Q: What does r²SCAN molecular dynamics give for the recoil ejection of F from the surface of (110)-oriented molybdenum with 14.3 × 10¹⁴ fluorine atoms/cm² added to its bare surface (PKA: outermost F with 2 F–Mo bonds to the surface, direction: outward normal, cell: 0.84 nm², temperature: 0 K) (remark: not checked against measurements)?
A: The estimated outward kinetic energy of the ejected F atom after a recoil of 5.598 eV is 0.26 eV and the estimated outward kinetic energy of the ejected F atom after a recoil of 7.51 eV is 2.18 eV.

Q: What does r²SCAN molecular dynamics give for the recoil ejection of F from the surface of clean MgO(100) after replacing O with 2 F at 2.8 nm⁻² (T = 0 K, cell area A = 1.41 nm², outward recoil ⊥ surface, F bound to 4 substrate Mg atoms, height −2.01 Å relative to the topmost atom) (remark: not checked against measurements)?
A: The estimated outward kinetic energy of the ejected F atom after a recoil of 17.41 eV is 1.06 eV.

Task: estimate the r²SCAN molecular dynamics result for the recoil ejection of F from the surface of AlN(0001), with NH2 on three in four of the top Al atoms and NH3 on the rest, then modified (NH2 replaced by F: 1.0 per nm²) (F coordinated to 1 Al of the surface, topmost atom 0.80 Å higher, F kicked straight out along the normal, lateral cell area 1.00 nm², 0 K) (remark: not checked against measurements; it probably comes clear as an ion, and the cost of making it neutral is counted).
Answer: estimated outward kinetic energy of the ejected F atom after a recoil of 9.106 eV 0.46 eV

Q: What does r²SCAN molecular dynamics give for the recoil ejection of F from the surface of m-ZrO2(-111) fluorinated to 18.0 F atoms/nm² (T = 0 K, cell area A = 1.33 nm², outward recoil ⊥ surface, F bound to 2 substrate Zr atoms, height −0.86 Å relative to the topmost atom) (remark: not checked against measurements)?
A: The estimated outward kinetic energy of the ejected F atom after a recoil of 8.146 eV is 0.46 eV and the estimated outward kinetic energy of the ejected F atom after a recoil of 9.932 eV is 2.33 eV.